First-principles data

Calculations on recoil-free γ-ray resonance absorption by antimony-121 in La₆Zn₅Sb in Cmmm with DFT (r2SCAN) yield a Sb isomer shift δ (vs. InSb) of 0.96 mm/s, a Sb quadrupole coupling constant of 2.36 mm/s, an electric field gradient (EFG) V_zz at antimony nuclei of -5.39 ×10²¹ V/m² and an EFG asymmetry parameter η at the Sb site of 0.49.
With DFT (r2SCAN), we obtain for the 121Sb Mössbauer spectrum of ZrTiSbP in P-3m1 a Sb isomer shift δ (vs. InSb) of 1.06 mm/s, a Sb quadrupole coupling constant of 2.89 mm/s, an electric field gradient (EFG) V_zz at antimony nuclei of -6.58 ×10²¹ V/m² and an EFG asymmetry parameter η at the Sb site of 0.00.
With DFT (r2SCAN), we obtain for recoil-free γ-ray resonance absorption by antimony-121 in LaNi₂SnSb in P4/nmm a Sb isomer shift δ (vs. InSb) of 0.48 mm/s, a Sb quadrupole coupling constant of 8.26 mm/s, an electric field gradient (EFG) V_zz at antimony nuclei of -18.8 ×10²¹ V/m² and an EFG asymmetry parameter η at the Sb site of 0.00.
With DFT (r2SCAN), we obtain for recoil-free γ-ray resonance absorption by antimony-121 in Sc₄SbSe₂S in P2/m a Sb isomer shift δ (vs. InSb) of 1.57 mm/s, a Sb quadrupole coupling constant of -0.64 mm/s, an electric field gradient (EFG) V_zz at antimony nuclei of 1.45 ×10²¹ V/m² and an EFG asymmetry parameter η at the Sb site of 0.58.
Calculations on recoil-free γ-ray resonance absorption by antimony-121 in Rb₄CdSb₂ in R3̄m with r²SCAN+rVV10 yield a Sb isomer shift δ (vs. InSb) of 0.54 mm/s, a Sb quadrupole coupling constant of -7.29 mm/s, an electric field gradient (EFG) V_zz at antimony nuclei of 16.6 ×10²¹ V/m² and an EFG asymmetry parameter η at the Sb site of 0.00.
Calculations on recoil-free γ-ray resonance absorption by antimony-121 in TiPd₆Sb in P4/mmm with DFT (r2SCAN) yield a Sb isomer shift δ (vs. InSb) of 1.10 mm/s, a Sb quadrupole coupling constant of -1.00 mm/s, an electric field gradient (EFG) V_zz at antimony nuclei of 2.28 ×10²¹ V/m² and an EFG asymmetry parameter η at the Sb site of 0.00.
Calculations on recoil-free γ-ray resonance absorption by antimony-121 in K₃Sb₂ in C2/c with r²SCAN+rVV10 yield a Sb isomer shift δ (vs. InSb) of 0.01 mm/s, a Sb quadrupole coupling constant of -11.95 mm/s, an electric field gradient (EFG) V_zz at antimony nuclei of 27.3 ×10²¹ V/m² and an EFG asymmetry parameter η at the Sb site of 0.22.
With r²SCAN+rVV10, we obtain for the 121Sb Mössbauer spectrum of CaIn2Sb2 in P63/mmc a Sb isomer shift δ (vs. InSb) of 0.88 mm/s, a Sb quadrupole coupling constant of 3.51 mm/s, an electric field gradient (EFG) V_zz at antimony nuclei of -8.01 ×10²¹ V/m² and an EFG asymmetry parameter η at the Sb site of 0.00.
Calculations on recoil-free γ-ray resonance absorption by antimony-121 in Na₃SbO₄ in P2/c with DFT (r2SCAN) yield a Sb isomer shift δ (vs. InSb) of 7.37 mm/s, a Sb quadrupole coupling constant of -3.82 mm/s, an electric field gradient (EFG) V_zz at antimony nuclei of 8.72 ×10²¹ V/m² and an EFG asymmetry parameter η at the Sb site of 0.50.
Calculations on the 121Sb Mössbauer spectrum of Rh5Sb in Cmmm with DFT (r2SCAN) yield a Sb isomer shift δ (vs. InSb) of 3.07 mm/s, a Sb quadrupole coupling constant of -1.11 mm/s, an electric field gradient (EFG) V_zz at antimony nuclei of 2.53 ×10²¹ V/m² and an EFG asymmetry parameter η at the Sb site of 0.49.
With DFT (r2SCAN), we obtain for recoil-free γ-ray resonance absorption by antimony-121 in Ru₂AlSb in Fm3̄m a Sb isomer shift δ (vs. InSb) of 2.92 mm/s and a Sb quadrupole coupling constant of 0.00 mm/s.
With DFT (r2SCAN), we obtain for recoil-free γ-ray resonance absorption by antimony-121 in La₂CuSbS₅ in Cmc2₁ a Sb isomer shift δ (vs. InSb) of -8.09 mm/s, a Sb quadrupole coupling constant of -2.13 mm/s, an electric field gradient (EFG) V_zz at antimony nuclei of 4.85 ×10²¹ V/m² and an EFG asymmetry parameter η at the Sb site of 0.57.
With DFT (r2SCAN), we obtain for recoil-free γ-ray resonance absorption by antimony-121 in Au₃SbS₃ in R3c a Sb isomer shift δ (vs. InSb) of -4.67 mm/s, a Sb quadrupole coupling constant of 8.98 mm/s, an electric field gradient (EFG) V_zz at antimony nuclei of -20.5 ×10²¹ V/m² and an EFG asymmetry parameter η at the Sb site of 0.00.
Calculations on the 121Sb Mössbauer spectrum of Ag2SbTeSe4 in C2/c with DFT (r2SCAN) yield a Sb isomer shift δ (vs. InSb) of -7.10 mm/s, a Sb quadrupole coupling constant of 0.98 mm/s, an electric field gradient (EFG) V_zz at antimony nuclei of -2.23 ×10²¹ V/m² and an EFG asymmetry parameter η at the Sb site of 0.56.
Calculations on recoil-free γ-ray resonance absorption by antimony-121 in Na₂LaSbS₄ in Imma with DFT (r2SCAN) yield a Sb isomer shift δ (vs. InSb) of -8.98 mm/s, a Sb quadrupole coupling constant of 0.59 mm/s, an electric field gradient (EFG) V_zz at antimony nuclei of -1.34 ×10²¹ V/m² and an EFG asymmetry parameter η at the Sb site of 0.00.
With DFT (r2SCAN), we obtain for the 121Sb Mössbauer spectrum of Sr2GaSbO6 in P21/c a Sb isomer shift δ (vs. InSb) of 8.60 mm/s, a Sb quadrupole coupling constant of -0.17 mm/s, an electric field gradient (EFG) V_zz at antimony nuclei of 0.39 ×10²¹ V/m² and an EFG asymmetry parameter η at the Sb site of 0.51.